According to DFT-HSE06, near-interface V_O, monoclinic HfO2(001) on amorphous SiO2 (within monoclinic HfO2, 0.8 Å away from interface no. 2) (remark: one site in one model; this method missed its lab check) has a transition level above valence band of monoclinic HfO2 (+1/0) of 4.20 eV and a transition level above valence band of monoclinic HfO2 (0/-1) of 5.42 eV.